Calculated properties

According to rev-vdW-DF2//r²SCAN+rVV10, the reaction N-H* + W(NtBu)2(NMe2)2 → N-W(NtBu)2(NMe2)* + HNMe2 (first ligand exchange) on β-Si₃N₄(0001) with 6.0 surface NH₂ and 6.0 surface NH species per square nanometre (1.50 nm² surface cell) (remark: r2SCAN+rVV10 missed its lab check on barriers) has an activation barrier (from the adsorbed state) of 0.99 eV, a transition-state energy (relative to the separated reactants) of 0.31 eV, a reverse barrier (from the adsorbed products) of 0.65 eV and an overall barrier (largest rise from any state to a later one, desorption included) of 0.99 eV.
At the rev-vdW-DF2//r²SCAN+rVV10 level, the etch step *RhBr + *Br → RhBr2(g) (the Rh is an adatom, and takes Br from the terrace) on Rh(111) at a terrace loading of 1.0 Br/nm² (0.99 nm² surface cell) (remark: not checked against measurements; its electronic state is in doubt; r2SCAN+rVV10's magnetism here may be an artefact; the saddle may be that of another motion) shows an activation barrier of 0.16 eV and a reverse barrier (from the adsorbed products) of 0.38 eV.
According to HSE06-D3(BJ)//r²SCAN+rVV10, the reaction butanal → C4H7O* + H* (as an enolate) on a-HfO₂ (6.7 OH/nm²) (1.19 nm² supercell) (remark: r2SCAN+rVV10 missed its lab check on barriers; one patch of a glass that a learned potential made) has an activation barrier (from the adsorbed state) of 0.96 eV and a transition-state energy (relative to the separated reactants) of -0.27 eV.
According to r²SCAN+rVV10, the etch step Cl2(g) → 2 Cl (each on 2 Ru) (Cl2 breaking its Cl-Cl bond) on clean Ru(10-10) slab (0.92 nm² surface cell) (remark: not checked against measurements; no saddle was found; r2SCAN+rVV10's magnetism here may be an artefact) has an activation barrier (from the start of the path) of 0.00 eV.